{"formula": "strontium tungsten nitride Sr3WN4", "sg": "Pbca", "xc": "DFT (r2SCAN)", "energy above hull [meV/atom]": 0.0, "cohesive energy [eV/atom]": 5.24, "density [g/cm³]": 5.61, "formation energy with spin-orbit coupling [eV/atom]": -1.175}
{"formula": "intermetallic ScTiGa", "sg": "P4/nmm", "xc": "DFT (r2SCAN)", "quadrupole coupling size (Ti) [MHz]": 12.0, "highest NQR line (Ti) [MHz]": 2.56, "field gradient Vzz (Ga) [×10²¹ V/m²]": -3.02, "field gradient's asymmetry (Ga)": 0.00, "quadrupole coupling size (Ga) [MHz]": 12.5, "highest NQR line (Ga) [MHz]": 6.25}
{"formula": "intermetallic CaRhBi3", "sg": "Amm2", "xc": "r2SCAN+rVV10", "permittivity at 633 nm (ε1)": -6.8, "permittivity at 633 nm (ε2)": 22}
{"formula": "TlBa3IrO6", "sg": "R-3c", "xc": "DFT (r2SCAN)", "electrons per atom (filled shells, Tl 6s)": 1.1, "band centre from the valence band top (filled shells, Tl 6s) [eV]": -5.89, "electrons per atom (filled shells, Tl 6p)": 0.8, "band centre from the valence band top (filled shells, Tl 6p) [eV]": -3.59, "electrons per atom (filled shells, Ba 5p)": 5.9, "band centre from the valence band top (filled shells, Ba 5p) [eV]": -12.39}
{"formula": "Ba3MgTiWO9", "sg": "P63mc", "xc": "r2SCAN shifted to the HSE06 gap", "refractive index at 589 nm (across c)": 2.12, "refractive index at 589 nm (along c)": 2.10}
{"formula": "intermetallic PdGaSn", "sg": "Pnma", "xc": "DFT (r2SCAN)", "reflectance (450 nm) [%]": 62, "reflectance (550 nm) [%]": 62, "reflectance (633 nm) [%]": 64, "reflectance (650 nm) [%]": 64}
{"formula": "intermetallic Ti2NbRh3", "sg": "P4/mmm", "xc": "DFT (r2SCAN)", "interband ε2 (3 eV)": 21, "interband ε2 (5 eV)": 13}
{"formula": "zirconium aluminum phosphide Zr5Al3P", "sg": "P63/mcm", "xc": "DFT (r2SCAN)", "plasma frequency [eV]": 2.59, "rms Fermi velocity [×10⁵ m/s]": 2.75, "resistivity times mean free path [×10⁻¹⁶ Ω m²]": 22.0, "lowest plasma frequency [eV]": 2.03, "highest plasma frequency [eV]": 3.45, "resistivity times mean free path along best axis [×10⁻¹⁶ Ω m²]": 12.8}
{"formula": "sodium indium gallium oxide Na3In2GaO6", "sg": "C2/m", "xc": "DFT (r2SCAN)", "electron density of states mass [m_e]": 0.31, "effective density of conduction states at 300 K [per cm³]": 4.3e+18, "distance to the next conduction band [eV]": 3.75, "hole mass [m_e]": 3.3, "hole density of states mass [m_e]": 17, "effective density of valence states at 300 K [per cm³]": 1.7e+21}
{"formula": "C2H3N3OS", "sg": "P-1", "xc": "r2SCAN with spin–orbit coupling", "r2SCAN gap with the coupling [eV]": 3.56}
{"formula": "intermetallic Y2AuZn4Al3", "sg": "P-4m2", "xc": "DFT (r2SCAN)", "unscreened plasma energy of free electrons [eV]": 5.20, "least unscreened plasma energy over polarisations [eV]": 5.06, "lowest plasmon [eV]": 13.36, "plasmonic quality −ε1/ε2 at 633 nm": 0.04, "sunlight absorbed by an opaque piece [%]": 39, "daylight through a 10 nm film [%]": 26}
{"formula": "CsMnZrSe3", "sg": "Cmcm", "xc": "r2SCAN+rVV10", "nearest neighbours (Mn–Se) [Å]": 2.46, "nearest neighbours (Zr–Se) [Å]": 2.75, "nearest neighbours (Cs–Se) [Å]": 3.57}